Calculated properties

crystal & space group & theory & remark & ΔEf [eV atom⁻¹] \\
\hline
ScSb5Te9 & P3m1 & DFT-LDA & doubtful: it includes the strain energy of another functional's geometry & -0.28 \\